[LAK] rhombohedral VSn in #166: density of states within about 0.2 eV of the Fermi energy = 0.928 states/eV per atom, mean Fermi velocity ⟨vF⟩ = 3.774 10⁵ m/s, structural energy difference relative to the P6/mmm form = 450.6 meV atom⁻¹
[PET-OMat-S (machine-learned potential)] tetragonal LaCo2Sn2B in #123, in the LaCo2Ga2B lattice (remark: without LO-TO splitting): top zone-centre optical mode = 514 1/cm
[SG4] orthorhombic V5Ru in #65: density of states within about 0.2 eV of the Fermi energy = 0.977 states/eV per atom
[GFN1-xTB (tight binding)] MgBi2Te4 in R-3m, +1.2% shear strain between [0001] and [1-100]: lowest optical-branch frequency at the BZ center (negative for an imaginary mode) = 24.54 1/cm